| Formula | System | Theory | Mean length of its Cl-Mo bonds to the surface before the kick [Å] | pre-kick Bader charge of the kicked Cl [e] | Mean Bader charge on the bonded Mo neighbors before the kick [e] |
|---|---|---|---|---|---|
| pristine Mo(100) after an uptake of 5.1 Cl atoms nm⁻² | recoil ejection of Cl from the surface, kick along the outward normal to the Cl atom, which has 2 Cl-Mo bonds to the surface and is outermost, 0.79 nm² cell at 0 K | r2SCAN | 2.49 | -0.59 | 0.24 |